PBEsol predicts that Ag3S3SeV (space group R3m) (remark: doubtful) has a me* of 4.07 m0.
LDA predicts that Br3CsIn (space group P-1) has a me* of 0.91 m0.
rev-vdW-DF2 predicts that O8Pb5Sn (space group P-1) has a me* of 1.17 m0.
BEEF-vdW gives CsTe2Ti (space group C2/c) (remark: doubtful) a me* of 1.75 m0.